Calculated properties

Compound	Symmetry	Method	Theoretical density [g/cc]	Energy relative to competing phases [meV atom⁻¹]	Energy of cohesion [eV/atom]
AgAlO2	P63/mmc	r2SCAN	6.29	-59	5.22